We ran r²SCAN on a Zn atom (bonded to 4 O at 1.92 to 2.02 Å) in amorphous In-Ga-Zn oxide (In:Ga:Zn = 2:2:1) (defect-free, quenched sample 8) (remark: such values missed their lab check; a learned potential made the glass) and found that its C_Q (e²qQ/h) of ⁶⁷Zn is 15.4 MHz and its quadrupolar asymmetry parameter η_Q is 0.65.
When an O atom (bonded to 3 In and 1 Zn; 2.86 Å from the defect) at an O vacancy holding two H (charge +2; as one H on metal and a hydroxyl; the missing O was bonded to 3 In and 1 Zn; nearest metals In at 1.9 Å, In at 2.3 Å, Zn at 2.6 Å, In at 2.8 Å and In at 3.4 Å) in a-InGaZnO (In:Ga:Zn = 10:1:1) is calculated with r²SCAN (remark: such values missed their lab check; a learned potential made the glass; the sign means little, as η is near 1), the ¹⁷O NMR quadrupolar coupling parameter C_Q is -3.99 MHz and the quadrupolar asymmetry parameter η_Q is 0.99.